| formula | symmetry | case | functional | remark | result | measured |
|---|---|---|---|---|---|---|
| Ba7ZrCa4Au4 | Imm2 | far pair | vdW-DF2 | - | density of states within about 0.4 eV of the Fermi level 1.093 states/eV per atom | - |
| SnCr2ZnO6 | No. 146 | - | DFT (LDA) | - | theoretical widest gap near the Fermi level 1.021 eV; theoretical gap between filled and empty levels 1.021 eV | - |
| (110) ZnRh2B surface | No. 63 | film 5.6 angstroms in thickness | DFT-PBEsol | - | work function 4.38 eV | - |
| BaAuAgGe2 | I-4m2 | (100) surface, 6.9 Å film | DFT-r2SCAN | - | work function 3.65 eV | - |
| Au5Ba | No. 191 | - | DFT-r2SCAN | - | theoretical band gap 0.00 eV | band gap 0 eV (a metal, no gap) |
| AgPdO2 | No. 10 | - | DFT-r2SCAN | - | bulk modulus 135 GPa | - |
| CdHgZn3Te5 | R3m | - | DFT-r2SCAN | - | hole mass (harmonic mean over directions) 0.200 m_e | - |
| Sc4GeC2Bi | No. 187 | Va_Ge× center, 32-atom host supercell, chemical potentials taken from the elemental phases | DFT-r2SCAN | - | formation energy 1.41 eV | - |
| (110) GaHfSc2 surface | No. 123 | film 4.5 angstroms in thickness | DFT-PBEsol | - | work function 3.69 eV | - |
| InAl5N3P3 | P3m1 | Ge substituting for P (next to 3 Al and 1 In), 1 in 12 | DFT-PBEsol | - | density of states within about 0.4 eV of the Fermi level 0.110 states/eV per atom | - |
| La3Cu2Zn7 | C2/m | (100) surface, 8.8 Å film | DFT-HSE06 | - | work function 3.08 eV | - |
| Zn3BeTe4 | No. 215 | Se_Te center, 1 out of 16 | GW (G₀W₀@r2SCAN) | - | theoretical widest gap near the Fermi level 2.743 eV; theoretical gap between filled and empty levels 2.743 eV | - |
| (001) AlLa3Mg surface | No. 63 | film 10.9 angstroms in thickness | HSE12 | doubtful: it includes the strain energy of another functional's geometry | surface energy 0.79 J/m² | - |
| (100) CuYS2 surface | No. 62 | film 6.6 angstroms in thickness | DFT-PBEsol | - | surface energy 0.57 J/m² | - |
| PtVSe3Te | No. 6 | - | DFT (LDA) | - | density of states within about 0.2 eV of the Fermi level 0.461 states/eV per atom; spin polarisation near the Fermi level 59.47 %; largest spin moment on one atom 0.942 μB | - |
| NbBa2Li3N4 | No. 15 | - | DFT-HSE06 | - | theoretical band gap 3.43 eV | - |